First-principles data

Calculations on a two-dimensional crystal of Janus PtSSe (3 monolayers) with DFT-LDA (remark: doubtful) yield a DOS within ~0.2 eV of EF of 0.153 states/eV per atom. With DFT (PBE), we obtain for the (001) surface of tetragonal WSi2 [I4/mmm] (3.9 Å film) a DOS within ~0.2 eV of EF of 1.089 states/eV per atom. Calculations on the (010) ordered W0.25Mo0.75 surface [Cmmm] (8.9 Å thick) with DFT-LDA (remark: doubtful) yield a DOS within ~0.2 eV of EF of 0.864 states/eV per atom. Calculations on PtNiGeSi [Pmc21] with DFT-LDA yield a DOS within ~0.2 eV of EF of 0.279 states/eV per atom. Calculations on the (11-20) TiNbRu4Al2 surface [R-3m] (4.3 Å thick) with r2SCAN meta-GGA yield a DOS within ~0.2 eV of EF of 0.795 states/eV per atom. Calculations on the (11-20) Ca2N surface [R-3m] (5.3 Å thick) with DFT (PBE) yield a DOS within ~0.2 eV of EF of 0.616 states/eV per atom. Calculations on δ-HfN with BLYP yield a DOS within ~0.2 eV of EF of 0.299 states/eV per atom and a Fermi velocity averaged over the Fermi surface of 11.13 10⁵ m/s. Calculations on the (11-20) CuCrSe2 surface [R3m] (7.4 Å thick) with DFT (PBEsol) yield a DOS within ~0.2 eV of EF of 0.230 states/eV per atom, a spin polarization near the Fermi level of 99.92 % and a maximum spin magnetic moment on a single atom of 2.920 Bohr magnetons. Calculations on a slab cut parallel to the (010) plane of InSb (thickness ≈ 9 Å, Bi substituted for the outermost Sb) with DFT (PBE) (remark: doubtful) yield a DOS within ~0.2 eV of EF of 0.423 states/eV per atom. Calculations on the (11-20) surface of CoPd [R-3m] (8.0 Å film) with DFT-LDA yield a DOS within ~0.2 eV of EF of 1.313 states/eV per atom, a spin polarization near the Fermi level of -78.69 % and a maximum spin magnetic moment on a single atom of 2.036 Bohr magnetons. With r2SCAN+rVV10, we obtain for a two-dimensional crystal of Hf2ZrSe4Te2 [C2/m] (2 monolayers) (remark: doubtful) a DOS within ~0.2 eV of EF of 0.088 states/eV per atom. With vdW-DF-cx, we obtain for a slab cut parallel to the (0001) plane of Ru (thickness ≈ 8 Å, Co substituted for the outermost Ru) a DOS within ~0.2 eV of EF of 1.360 states/eV per atom, a spin polarization near the Fermi level of -34.69 % and a maximum spin magnetic moment on a single atom of 1.545 Bohr magnetons.